At the r2SCAN level, TmKS2 [R-3m] (remark: 4f moments left out) shows a magnetic moment of 0.00 μB per atom.